When cubic LiCu2Al in Fm-3m is calculated with PBEsol, the N(E) within ~0.2 eV of EF is 0.275 states/eV per atom, the average Fermi velocity is 11.02 10⁵ m/s, the arithmetic mean of the Voigt and Reuss shear moduli is 46.86 GPa, the aggregate Young's modulus Y (VRH) is 121.1 GPa, the C11 is 121.4 GPa and the C12 is 85.07 GPa.

We ran BLYP on tetragonal Hf2Ge in I4/mcm (+2.4% biaxial strain parallel to (001)) (remark: doubtful: the k-mesh, or the interpolation on it, may be too coarse) and found that its N(E) within ~0.2 eV of EF is 0.379 states/eV per atom.

We ran optB86b-vdW on α-Zr in P6_3/mmc (under 2 GPa pressure) and found that its N(E) within ~0.2 eV of EF is 1.014 states/eV per atom and its average Fermi velocity is 3.373 10⁵ m/s.

We ran PBE on anti-NiAs-type NbN (-2% biaxial strain parallel to (0001)) and found that its N(E) within ~0.2 eV of EF is 0.181 states/eV per atom, its average Fermi velocity is 4.527 10⁵ m/s, its E_strained − E_unstrained is 19.99 meV atom⁻¹ and its direction-averaged in-plane stress σip (positive for tension) is -15.33 GPa.

We ran WC on tetragonal TaMo2 in I4/mmm and found that its N(E) within ~0.2 eV of EF is 0.432 states/eV per atom and its average Fermi velocity is 7.947 10⁵ m/s.

When A15 Ta3Au is calculated with vdW-DF-cx, the N(E) within ~0.2 eV of EF is 1.395 states/eV per atom.

We ran PBEsol on rock salt ScAs in Fm-3m and found that its N(E) within ~0.2 eV of EF is 0.138 states/eV per atom, its ħω_p (directional average) is 3.131 eV and its ρ0λ averaged over transport directions is 37.40 10⁻¹⁶ Ω m².

We ran LAK on B2 SbIn and found that its N(E) within ~0.2 eV of EF is 0.588 states/eV per atom and its average Fermi velocity is 10.91 10⁵ m/s.

When β-LiAl in Fd-3m (+2% biaxial strain in the (001) plane, other dimensions held) is calculated with PBE, the N(E) within ~0.2 eV of EF is 0.183 states/eV per atom, the average Fermi velocity is 5.705 10⁵ m/s, the ħω_p (directional average) is 3.051 eV, the basal-plane Drude plasma energy ħω_p is 3.189 eV, the Drude plasma frequency for light polarized along c is 2.756 eV and the ρ0λ averaged over transport directions is 32.52 10⁻¹⁶ Ω m².

When tetragonal TaRu2Al in P4/mmm is calculated with PBE, the N(E) within ~0.2 eV of EF is 0.118 states/eV per atom.

We ran PBEsol on L12 YPt3 and found that its N(E) within ~0.2 eV of EF is 0.665 states/eV per atom, its average Fermi velocity is 4.139 10⁵ m/s, its ħω_p (directional average) is 4.987 eV and its ρ0λ averaged over transport directions is 10.08 10⁻¹⁶ Ω m².

We ran PBE on Ti2InC in P63/mmc (at 2.5 GPa) and found that its N(E) within ~0.2 eV of EF is 0.304 states/eV per atom.

When AlCu in P4/nmm is calculated with PBEsol, the N(E) within ~0.2 eV of EF is 0.234 states/eV per atom, the average Fermi velocity is 9.565 10⁵ m/s, the C11 is 115.5 GPa, the C12 is 125.6 GPa, the C13 is 91.73 GPa and the C33 is 236.5 GPa.

We ran WC on tetragonal NiAl in P4/mmm (cell parameters taken from NiZn) and found that its N(E) within ~0.2 eV of EF is 0.508 states/eV per atom, its average Fermi velocity is 5.935 10⁵ m/s and its largest local spin magnetic moment μ_spin is 0.000 μ_B.

When tetragonal Ti2CuAl in I4/mmm is calculated with LDA, the N(E) within ~0.2 eV of EF is 1.170 states/eV per atom and the average Fermi velocity is 3.228 10⁵ m/s.

We ran PBE+SOC on tetragonal W2Nb in I4/mmm and found that its N(E) within ~0.2 eV of EF is 0.412 states/eV per atom and its average Fermi velocity is 7.672 10⁵ m/s.